Calculated properties

Al2Co3V [P4/mmm, No. 123] was studied in PBEsol, where its magnetic moment equals 0.4 μB per atom.
L12 GaFe3 (+1.5% shear strain between [001] and [110]) was studied in HSE06, where its magnetic moment equals 2.1 μB per atom.
Within PBEsol+SOC, Y4NbV3Si4 [I-42m] is found to have a magnetic moment of 0.0 μB per atom.
D019 Co3W [P6_3/mmc, No. 194] (-3% biaxial strain in the (0001) plane) was studied in LDA, where its magnetic moment equals 0.0 μB per atom.